First-principles data

FeTaP (space group Pnma, #62)
functional: PBEsol + spin-orbit coupling
plasma energy: 1.7 eV
root mean square Fermi speed: 0.24 ×10⁶ m/s
states of both spins at Fermi level: 0.25 per eV per atom
electron phonon coupling lambda: 0.14
transport electron phonon coupling: 0.15
phonon energy below which half of the transport coupling lies: 27 meV

Mg5Se4S (space group Immm), electrons
functional: r2SCAN + spin-orbit coupling
Seebeck coefficient at 900 K (doping 1e+18 per cm³): -584 μV/K
Seebeck coefficient at 900 K (doping 1e+19 per cm³): -386 μV/K
Seebeck coefficient at 900 K (doping 1e+20 per cm³): -197 μV/K
Seebeck coefficient at 900 K (doping 1e+21 per cm³): -68 μV/K

RuAg6F12 (space group R-3, #148)
functional: r²SCAN
remark: without LO-TO splitting
highest zone-center phonon: 572 cm⁻¹

Nd2Si2O7 (space group P21/c, #14)
functional: r²SCAN
static dielectric constant: 12.4